| Compound | System | Method | Remark | Doublet–quartet electronic energy gap (ED − EQ) [eV] |
|---|---|---|---|---|
| gaseous RuH2Cl2⁺ | quartet, rearranged, cation of: dichlorodihydridoruthenium | PBE0-D3(BJ)//ωB97X-D3(BJ) | - | 0.62 |
| gaseous PdO(OH) | name: hydroxooxopalladium | B2GP-PLYP-D3(BJ)//ωB97X-D3(BJ) | the doublet is spin-contaminated, so the true gap may differ much | 0.22 |
| gaseous MoO(OH) | name: hydroxooxomolybdenum | B2GP-PLYP-D3(BJ)//ωB97X-D3(BJ) | the doublet is spin-contaminated, so the true gap may differ much | 0.55 |
| gaseous IrMeCl2⁺ | quartet, cation of: dichloro(methyl)iridium | B2GP-PLYP-D3(BJ)//ωB97X-D3(BJ) | a ground state's spin is unsure | -0.07 |
| gaseous Re(O)H⁻ | quartet, anion of: hydridooxorhenium | ωB97M-V//ωB97X-D3(BJ) | the doublet is spin-contaminated, so the true gap may differ much | 0.16 |
| gaseous Co(NMe2)⁻ | quartet, anion of: (dimethylamido)cobalt | B2GP-PLYP-D3(BJ)//ωB97X-D3(BJ) | the doublet is spin-contaminated, so the true gap may differ much | 0.10 |
| gaseous MoCl2(PMe3)2⁺ | quartet, cation of: dichlorobis(trimethylphosphine)molybdenum | B2GP-PLYP-D3(BJ)//ωB97X-D3(BJ) | a ground state's spin is unsure | -0.06 |
| gaseous RhOF⁻ | quartet, anion of: fluorooxorhodium | PBE0-D3(BJ)//ωB97X-D3(BJ) | the doublet is spin-contaminated, so the true gap may differ much | 0.24 |
| gaseous FeF2(CO)2⁻ | quartet, anion of: dicarbonyldifluoroiron | PBE0-D3(BJ)//ωB97X-D3(BJ) | a ground state's spin is unsure | 0.39 |
| gaseous MoCp(NH2)⁺ | quartet, cation of: amido(cyclopentadienyl)molybdenum | PBE0-D3(BJ)//ωB97X-D3(BJ) | the doublet is spin-contaminated, so the true gap may differ much | 0.48 |
| gaseous VO(NH2)⁻ | quartet, anion of: amidooxovanadium | r²SCAN-D4//ωB97X-D3(BJ) | the doublet is spin-contaminated, so the true gap may differ much | 0.38 |
| gaseous ZrCp2⁻ | quartet, anion of: bis(cyclopentadienyl)zirconium | B2GP-PLYP-D3(BJ)//ωB97X-D3(BJ) | - | 0.26 |